First-principles data

Formula & System & Theory & On-site force constant of Er (softest direction) [eV/Å²] & On-site force constant of Er (intermediate direction) [eV/Å²] & On-site force constant of Er (stiffest direction) [eV/Å²] \\
\hline
m-HfO₂ & hafnium-site erbium (Er_{Hf}), charge state -1 & DFT (PBEsol) & 18.2 & 20.3 & 21.2 \\